Computed values

amorphous InGaZnO4 (cooled at 270 K/ps), O atom (bonded to 2 Ga and 2 Zn; 2.99 Å from the defect) at interstitial H (charge -1; as a hydroxyl; nearest metals Ga at 2.2 Å, Ga at 2.3 Å, Ga at 2.6 Å, Zn at 2.7 Å and Ga at 2.8 Å) by LAK on r2SCAN geometries (remark: such values missed their lab check; a learned potential made the glass; metals trap two of the electrons, and in HSE06 such forms are almost never as stable as charge +1; includes a lasting rearrangement of the glass) → ¹⁷O quadrupolar coupling constant C_Q -3.31 MHz